Formula & System & Theory & Remark & Indium-115 quadrupolar coupling C_Q [MHz] & EFG asymmetry parameter η \\
\hline
amorphous In-Zn mixed oxide with a molar In-to-Zn ratio of 1:3 & In atom (bonded to 6 O; 2.74 Å from the defect) at interstitial H (charge -1; as a hydroxyl; nearest metals Zn at 2.3 Å, Zn at 2.5 Å, Zn at 2.7 Å, In at 2.7 Å and In at 2.7 Å) & r2SCAN meta-GGA & such values missed their lab check, which had only other elements; a learned potential made the glass; it may ionize in a larger cell; metals trap two of the electrons, and in HSE06 such forms are almost never as stable as charge +1 & 178 & 0.46 \\
In-Ga-Zn oxide (amorphous, 2:3:1 metal atomic ratio) & In atom (with a share of the trapped electrons; neighbours O at 2.13, 2.14, 2.17 and 2.19 Å; nearest metal In at 2.72 Å; 1.77 Å from the defect) at an O vacancy (charge 0; the missing O was bonded to 3 In; nearest metals In at 1.8 Å, In at 2.0 Å, In at 2.5 Å, Zn at 3.4 Å and Ga at 3.5 Å) & LAK on r2SCAN geometries & such values missed their lab check, which had only other elements; a learned potential made the glass & 272 & 0.25 \\